bare W(110) substrate, ordered monolayer of the carboxylic acid C9H18O2 (R-COOH → RCOO* + ½ H2, R = octyl), 3.54 molecules/nm², 1 per cell
functional: rev-vdW-DF2
remark: a carboxylate has bent over, and binds through its carbon too
number of gauche torsions along the tails, N$_{g}$: 0 per cell
mean number of surface anchoring bonds: 6 per molecule
average distance from the adsorbate's O to the surface W atoms it is bonded to: 2.18 Å
average distance from the adsorbate's C to the surface W atoms it is bonded to: 2.48 Å

the gas-phase ion-pair formation e⁻ + HSO2 → S(O)H⁺ + O⁻ + e⁻
functional: PBE0-D3(BJ)//ωB97X-D3(BJ)
remark: not checked against measurements
thermochemical onset at 0 K: 12.66 eV

bixbyite In$_{2}$O$_{3}$, pair made of a Ga atom occupying an In lattice site and a F atom occupying an O lattice site (GaIn–FO), charge +1, on the In site with 6 O at 2.13 to 2.23 Å, atom: O with 1 Ga at 2.00 Å and 3 In at 2.22 to 2.30 Å, 2.0 Å from the defect
functional: PBEsol ΔSCF on r2SCAN geometries
remark: such values missed their lab check
O 1s binding energy shift with respect to the pristine bulk: 0.54 eV

O-covered Rh(100) at a coverage of 13.9 O atoms/nm², starting from the clean surface, lateral cell area of 1.15 nm²
functional: r2SCAN+rVV10
remark: a rebuilt layer, which a real surface needn't reach; its electronic state is in doubt
mean Bader charge of added O bonded to 3 Rh: -0.72 e
mean length of the O-Rh bonds formed by added O with Rh coordination number 3: 1.974 Å

InGaZnO$_{4}$ in the amorphous phase, Ga atom (bonded to 4 O; 3.22 Å from the defect) at interstitial H (charge +1; as a hydroxyl; nearest metals Zn at 2.5 Å, Zn at 2.5 Å, In at 2.6 Å, In at 2.8 Å and In at 3.1 Å)
functional: HSE06 on r2SCAN geometries
remark: such values missed their lab check; a learned potential made the glass; includes a lasting rearrangement of the glass
⁷¹Ga quadrupole coupling constant (C_Q): 13.8 MHz

third intermediate in the aqueous cleavage of the Sn-O bond of Sn(CH3)(OH)2-OSn(OH)2CH3 (a cluster model of a tin-oxo resist) by two HF, 3 further explicit waters, etchant at 1 mol/L, its parts already together, a path on which the metal first binds the new group; at this point: with the bond whole and a new group other than water on the metal
functional: ωB97M-V/SMD//B3LYP-D4
Wiberg bond index (WBI) for the Sn-O bond to the departing group: 0.67
IAO partial charge of the central Sn: 1.89 e
IAO charge on the leaving O: -1.04 e

Si(111) slab with every first-layer Si terminated by a single OH, O atom (in ClMoO2; bonded to Mo; accepting an H bond from O; one of 2 alike) of the adsorbed product of the step O-H* + MoO2Cl2 → O-MoO2Cl* + HCl, 0.87 nm⁻² coverage
functional: r2SCAN ΔSCF on r2SCAN+rVV10 geometries
remark: not checked against measurements; an idealized termination; the product may have lower forms
O 1s XPS shift due to initial-state effects, relative to Mo-bound O in MoO$_{2}$Cl$_{2}$ vapor: -0.77 eV

homolytic cleavage of the Rh–I bond in gaseous RhI
functional: B2GP-PLYP-D3(BJ)//ωB97X-D3(BJ)
remark: not checked against measurements; includes a large, rough spin-orbit shift; a ground state's spin is unsure; an atom's spin-orbit lowering may be too small
BDE at 0 K: 2.64 eV

4H-SiC [P6$_{3}$mc], Re atom occupying a Si lattice site (ReSi), substitution at the 2b Wyckoff site, 4-fold coordinated by carbon, mean distance 1.89 Å, chemical potentials set to those of the pure elements
functional: r2SCAN with HSE06 band edges
remark: not checked against measurements
formation energy (E$_{F}$ = E$_{g}$/2): 4.43 eV
thermodynamically stable charge state at E$_{F}$ = E$_{VBM}$ + E$_{g}$/2: 1 e

amorphous In-Ga-Zn oxide (In:Ga:Zn = 1:2:1), In atom (bonded to 6 O at 2.11 to 2.35 Å), defect-free, quenched sample 1
functional: HSE06 on r2SCAN geometries
remark: such values missed their lab check, which had only other elements; a learned potential made the glass
¹¹⁵In NMR quadrupolar coupling parameter C_Q: 217 MHz

hydroxylated monoclinic ZrO$_{2}$(-111) surface (4.5 bridging OH/nm²), C atom (bonded to 3 H and Si; one of 2 alike) of intact adsorbed SiMe2(NMe2)2, 0.75 nm⁻² coverage
functional: HSE06 ΔSCF on r2SCAN+rVV10 geometries
remark: its lab check passed, but had no case like this; a bond of the surface opens
C 1s BE (vs. E$_{vac}$ of the adsorbate-free surface, one-point calibration to experiment): 289.61 eV

amorphous In-Zn mixed oxide with a molar In-to-Zn ratio of 1:3, O atom (bonded to 2 In and 1 Zn at 1.94 to 2.16 Å), quenched sample no. 2, free of defects
functional: LAK on r2SCAN geometries
remark: such values missed their lab check; a learned potential made the glass
C_Q(¹⁷O): 4.24 MHz

Gd-doped wurtzite Ga$_{0.75}$Sc$_{0.25}$N with Gd on 4.17% of cation sites, unstressed, one Ga$_{34}$Sc$_{12}$Gd$_{2}$N$_{48}$ SQS, uniform polarity inversion across the flat-layer hexagonal state
functional: GGA-PBEsol
remark: the same calculation in r2SCAN+rVV10 missed its lab check; real films switch at far lower fields
intrinsic coercive field from max. dE/dP along the path, forward switching: 21.7 MV/cm
theoretical intrinsic coercivity from the steepest slope of the polarization-reversal path, backward: 21.8 MV/cm

N–Mo pair (neutral atoms, isolated), lowest-energy electronic state found
functional: scalar-relativistic r2SCAN
ε$_{HOMO}$(R = 1 Å): -3.48 eV
ε$_{HOMO}$(R = 1.1 Å): -3.77 eV
ε$_{HOMO}$(R = 1.2 Å): -4.07 eV
ε$_{HOMO}$(R = 1.3 Å): -4.37 eV
ε$_{HOMO}$(R = 1.4 Å): -4.64 eV
ε$_{HOMO}$(R = 1.5 Å): -4.88 eV

ordered GeSe$_{0.75}$S$_{0.25}$ [P-1], As atom occupying a Se lattice site (AsSe), chemically ordered alloy, 2i site, 3 Ge neighbors, mean bond length 2.57 Å
functional: r2SCAN+rVV10 with HSE06 band edges
remark: may be too deep; only probably shallow; this method missed its lab check
acceptor ionization energy (0/−1): 0.06 eV
(0/−1) acceptor level below the conduction band: 1.40 eV

dimerized (100) face of Si$_{0.5}$Ge$_{0.5}$ (2×1 reconstruction, every dimer atom singly Cl-terminated), reaction Cl* + Ge2H6 → H* + GeH2(GeH3)Cl, lateral cell area: 1.22 nm²
functional: r2SCAN+rVV10
remark: this method missed its lab check on barriers; a lower path may exist; one random arrangement of the alloy
E$_{TS}$ relative to the separated reactants: 1.17 eV

elementary step AlFI$_{2}$* → AlFI* + I* at the Al/Rh-terminated (110) surface of RhAl
functional: harmonic transition-state theory on rev-vdW-DF2
remark: this method missed its lab check on barriers
log₁₀ of the surface reaction probability per collision from the gas phase at 300 °C: 0.0

baddeleyite-type HfO$_{2}$, O self-interstitial (O$_{i}$), spin-polarized, total moment 1 μB at charge state +1 and 0 μB at charge state 0
functional: r²SCAN
remark: such energies were too low in their lab check
vertical emission energy for recombination of a conduction band electron with the defect in charge state +1: 2.67 eV

one Zn atom on free-standing graphene with a divacancy rebuilt as three pentagons and three heptagons
functional: rev-vdW-DF2 on r2SCAN+rVV10 geometries
remark: not checked against measurements
E$_{b}$ for penetration through the sheet, from the landing site: 5.29 eV

α-cristobalite SiO$_{2}$(101) with 4.9 Q³ silanols/nm², surface Si atom (bonded to 3 O, and to O of the adsorbate; 1.9 Å below the adsorbate-free surface's top heavy atom) beside reacted COF2 (turned into CHF2O2 (with OH from the slab, on Si)), 0.61 nm⁻² coverage
functional: PBEsol ΔSCF on r2SCAN+rVV10 geometries
remark: its lab check passed, but had no case like this; other products may be lower
Si 2p3/2 BE (vs. E$_{vac}$ of the adsorbate-free surface, one-point calibration to experiment): 108.62 eV
silicon 2p3/2 core-electron binding energy shift (ΔCEBE) from the same level in the substrate: 0.21 eV

the gas-phase reaction C6H5NH2 + cyclo[CH2SiH2CH2SiH2] → C6H5NHSiH2CH2SiH2CH3, second reactant: a molecular model of a carbosilane ring of two Si; surface modeled: a low-k organosilicate
functional: ωB97X-D3(BJ)
entropy of reaction at 298 K and 1 bar: -153.3 J/(mol K)
ZPE correction to ΔH$_{rxn}$: 5.4 kJ mol⁻¹

MoN(PF3) adsorbed on Mo/N-terminated β-Mo2N(001)
functional: rev-vdW-DF2
q$_{ads}$ (Bader): -0.79 e
ΔΦ$_{ads}$ at an area of 1.08 nm² per adsorbate: 0.44 eV
highest harmonic vibrational frequency of the adsorbate: 794 1/cm

the gas-phase dissociative ionization e⁻ + SiMe2(OMe) → SiMe(OMe) + CH3⁺ + 2 e⁻
functional: CCSD(T)//ωB97X-D3(BJ)
remark: not checked against measurements
thermochemical onset at 0 K: 11.96 eV

Si in place of one Ru atom in the top plane of the Al/Ru-terminated RuAl(110) surface
functional: BEEF-vdW on rescaled rev-vdW-DF2 geometries
remark: the same calculation in rev-vdW-DF2 missed its lab check on pure metals
substitution energy E$_{sub}$ (Si on the Ru site, elemental solid reference states): -0.56 eV
energy of segregation from the corresponding site 4.2 Å deep to this site (negative if favorable): -1.36 eV

wurtzite CdS, interstitial Ni atom (Ni$_{i}$)
functional: r2SCAN+rVV10
Q$_{Bader}$(Ni), q = +2: 0.75 e
Q$_{Bader}$(Ni), q = +1: 0.45 e
Q$_{Bader}$(Ni), q = 0: 0.12 e

RuO$_{4}$ adsorbate on a free graphene layer, adsorbed without dissociation, 0.77/nm²
functional: r2SCAN+rVV10
shortest nonbonded Ru···C distance between adsorbate Ru and surface C: 3.55 Å
largest Ru-O bond length change, adsorbed minus free molecule: 0.013 Å

wurtzite-structure AlN containing 4.17 at.% zinc and 2.08 at.% tantalum relative to total cations, unstressed, one Al$_{45}$Zn$_{2}$TaN$_{48}$ SQS, uniform polarity inversion across the flat-layer hexagonal state
functional: r²SCAN
remark: not checked against measurements
energy barrier to polarisation reversal, ΔE$_{b}$: 221.9 meV per formula unit
energy of the switched state referenced to the as-built state, dopants staying on the same sites: 1.5 meV per formula unit
P$_{sp}$ (half the switching charge along c): 133.2 μC/cm2

a single Sb adatom on Mo(110)
functional: r2SCAN+rVV10
shortest adatom–Mo bond length at the saddle point of the hop with the lowest activation energy: 2.68 Å
elevation above the unadsorbed surface's outermost atom at the activated state of the easiest hop: 2.24 Å
Bader charge in the transition state (TS) of the easiest hop: -0.34 e
absolute Hirshfeld spin moment of the adatom at the saddle point of the easiest hop: 0.00 μB

wet-etch step in which HF in water breaks the Ge-Si bond of the SiGe cluster model GeH(SiH$_{3}$)(OH)-SiH$_{3}$, 3 additional explicit H₂O, etchant at 1 mol L⁻¹, associative reaction path
functional: PBE0-D3(BJ)/SMD//B3LYP-D4
remark: this method missed its lab check
ΔG(separated reactants → reactant complex) at 25 °C: 11.8 kJ mol⁻¹
G(TS1) − ΣG(isolated reactants) at 25 °C (Ge–F bond formation and 4 H transfers): 61.7 kJ mol⁻¹
ΔG(INT) vs. separated reactants (adduct, 25 °C): 14.0 kJ mol⁻¹
ΔG(TS2, Ge–Si cleavage + 2 H transfers) vs. separated reactants at 25 °C: 154.8 kJ mol⁻¹
ΔG of the product complex vs. separated reactants (25 °C): 7.4 kJ mol⁻¹

near-interfacial V_O in an amorphous HfO$_{2}$/SiO$_{2}$ bilayer, both layers amorphous, 1.5 Å into the amorphous SiO2 from interface 1, total charge +1, reaction: H in the O vacancy → the vacancy + H on a nearby anion
functional: r²SCAN
remark: one path at one site in one model; not checked against measurements
ΔE$_{rxn}$: 2.10 eV

amorphous In-Ga oxide (In:Ga = 1:1), O atom (bonded to 1 In and 2 Ga; 2.81 Å from the defect) at an O vacancy (charge 0; the missing O was bonded to 3 In; nearest metals In at 1.8 Å, In at 2.0 Å, In at 2.0 Å, Ga at 3.2 Å and In at 3.6 Å)
functional: LAK on r2SCAN geometries
remark: such values missed their lab check; a learned potential made the glass
C_Q(¹⁷O): 5.63 MHz

tetragonal (P4mm) KNbO$_{3}$(001) sandwiched between short-circuited Al(001) electrodes, 17 cation planes thick, ending in NbO2, fcc Al strained to fit the film, abrupt single-domain model, at the interface that the polarization points toward
functional: r2SCAN+rVV10
remark: not checked against measurements
number of contacts per unit area between film O and electrode Al atoms: 12.7 per nm²
shortest O(film)–Al(electrode) distance: 2.00 Å
avg. contact length, film O to electrode Al: 2.00 Å
number of contacts per unit area between film Nb and electrode Al atoms: 25.4 per nm²
shortest Nb(film)–Al(electrode) distance: 2.83 Å
avg. contact length, film Nb to electrode Al: 2.83 Å